With SCAN, we obtain for ordered AlP₀.₂Sb₀.₆As₀.₂ (space group Cm) (remark: doubtful: it includes the strain energy of another functional's geometry) an energy of mixing from Al5PAs4 and Al5PSb4 in the Imm2 structure of 13.29 meV/atom.